DFT results

intermetallic Co2PtNi3 (space group C2/m, monoclinic) by r2SCAN → density of electronic states g(E) within roughly 0.4 eV on either side of the Fermi level 0.991 states/eV per atom, spin polarization ratio near the Fermi energy -70.35 %, maximum site-projected spin moment 2.002 μ_B
magnesium scandium manganese sulfide Mg2Sc3MnS8 (space group R-3m, rhombohedral) by PBEsol → density of electronic states g(E) within roughly 0.4 eV on either side of the Fermi level 0.158 states/eV per atom, spin polarization ratio near the Fermi energy 79.26 %, maximum site-projected spin moment 3.610 μ_B
B1 lanthanum nitride by r2SCAN → lattice parameter a 5.305 angstrom, density 6.802 g/cm^3, avg. NN distance rNN 2.653 angstrom, average bond length from La to its 6 closest atoms 2.653 angstrom; vs experiment: a = 5.3 Å (NaCl type), density = 6.85 g/cm³ (cubic, theoretical density)
Li2NiO2, (0001) film, about 10 Å thick, with Na for the outermost Li by r2SCAN → density of electronic states g(E) within roughly 0.2 eV on either side of the Fermi level 0.373 states/eV per atom, spin polarization ratio near the Fermi energy 67.50 %, maximum site-projected spin moment 1.559 μ_B
lanthanum tin oxide La5Sn3O (space group Fmmm, orthorhombic), chlorine replacing oxygen, 1/4 substitution by SOGGA → density of electronic states g(E) within roughly 0.4 eV on either side of the Fermi level 0.895 states/eV per atom
Rb2OsO4 (space group I-42m), (101) surface, 5.1 Å film by PBEsol → surface energy σ 0.12 J m⁻²
palladium telluride Pd3Te, film, in (110) orientation,, ~14 Å thick, outermost Pd replaced by Zr by r2SCAN (remark: doubtful: the cells may differ in a second way, such as a distortion that only some of them made, so their differences needn't come from the stated change) → work function φ 4.64 eV
intermetallic Mg2ScZn (space group I4/mmm, tetragonal) by r²SCAN+D3(BJ)-ATM → density of electronic states g(E) within roughly 0.4 eV on either side of the Fermi level 0.471 states/eV per atom
indium aluminum arsenide In3AlAs4 (space group R-3m, rhombohedral) by HSE06 → density of electronic states g(E) within roughly 0.4 eV on either side of the Fermi level 0.400 states/eV per atom
gallium nitride (GaN), film, in (110) orientation,, ~8 Å thick, outermost Ga replaced by Sc by r2SCAN → computed lowest direct band-gap energy E_dir 0.859 eV
intermetallic MgZnGa6 (space group P4/mmm, tetragonal) by LDA → density of electronic states g(E) within roughly 0.4 eV on either side of the Fermi level 0.364 states/eV per atom
Ba4BiTeO (space group Cmcm, orthorhombic), neutral barium vacancy (13-fold site), 28 atoms per supercell by SOGGA11 → density of electronic states g(E) within roughly 0.4 eV on either side of the Fermi level 0.429 states/eV per atom
yttrium indium tin bromide YInSnBr6 (space group P312, trigonal), neutral tin interstitial, 27 atoms per supercell by HSE06 → maximum atomic displacement in the host lattice 2.495 angstrom
intermetallic WMoAl2(110) (space group P4mm, tetragonal), 9.1 Å thick layer by LDA → computed VBM–CBM gap 0.00 eV
LaCN2F, film, in (110) orientation,, film thickness ~13 Å, plane indexed on the ordered lattice, H replacing the outermost F atoms by PBEsol → conduction band minimum below the vacuum level 2.61 eV
Hf5S8Se2 (space group C2/m), sheet, 1 layer by rVV10 → formation enthalpy -1.52 eV/atom